Task: estimate the DFT-r2SCAN result for Zr₃RuCu₂ [P4/mmm, no. 123].
Answer: width of hyperbolic range 0.00 eV and mean interband ε2 from 800 to 2500 nm 38

Task: estimate the DFT-r2SCAN result for ScCuSn₂ [Cmcm, no. 63].
Answer: width of hyperbolic range 0.00 eV and mean interband ε2 from 800 to 2500 nm 49